amorphous InGaZnO4 of low density (4.75 g/cm³), O atom (bonded to 2 In, 1 Ga and 1 Zn; 3.03 Å from the defect) at an O vacancy (charge 0; the missing O was bonded to 2 Ga and 1 Zn; nearest metals Ga at 2.1 Å, Ga at 2.4 Å, Zn at 2.6 Å, In at 3.6 Å and In at 3.6 Å)
functional: LAK on r2SCAN geometries
remark: such values missed their lab check; a learned potential made the glass
¹⁷O quadrupole coupling constant (C_Q): 3.20 MHz